Calculated properties

1. Na₄In₄As₃P (space group P1): DFT (PBEsol) v_t (polycrystal) 1.787 km/s, Debye temperature Θ_D from the average sound velocity 200.5 K
2. Hf3ZrSi8 (space group Cm): r2SCAN meta-GGA v_t (polycrystal) 3.708 km/s, Debye temperature Θ_D from the average sound velocity 480.4 K
3. Ba3Ag3AuIn2 (space group Cm): PET-MAD-S 1.6 (machine-learned potential) v_t (polycrystal) 1.437 km/s, Debye temperature Θ_D from the average sound velocity 154.2 K
4. Ti₃NiAgAl (space group I4/mmm): DFT (PBEsol) v_t (polycrystal) 2.852 km/s, Debye temperature Θ_D from the average sound velocity 385.3 K
5. Hf₄Ti₂PdSb (space group Pm): PET-OMat-S (machine-learned potential) v_t (polycrystal) 2.130 km/s, Debye temperature Θ_D from the average sound velocity 262.9 K
6. Ir₄Co₃Ru₂ (space group Imm2): PET-OMat-S (machine-learned potential) v_t (polycrystal) 3.239 km/s, Debye temperature Θ_D from the average sound velocity 451.1 K
7. HfZrN (space group P2/m): r2SCAN meta-GGA v_t (polycrystal) 2.975 km/s, Debye temperature Θ_D from the average sound velocity 392.3 K
8. Zn₄Hg₄TeSSe₆ (space group Pm): Stillinger-Weber (force field) v_t (polycrystal) 1.866 km/s, Debye temperature Θ_D from the average sound velocity 211.4 K